{"compound": "interstitial hydrogen near the interface between amorphous Al2O3 and the underlying amorphous SiO2", "system": "depth of 0.7 Å in amorphous SiO2 from interface 1, 1 O neighbor(s) in charge state +1, 2 Al neighbor(s) in charge state -1", "method": "r2SCAN", "remark": "one site in one model; shallow levels aren't counted; its depth differs with its charge", "q(E_F = E_VBM), a-Al2O3 [e]": 1, "stable charge state with the Fermi level at the conduction band minimum of a-Al2O3 [e]": -1}